Calculated properties

Task: estimate the DFT (r2SCAN) result for rhombohedral MnO₆Sb₂Tc (R3) (remark: the magnetic order is undecided).
Answer: total magnetic moment per atom 0.20 Bohr magnetons per atom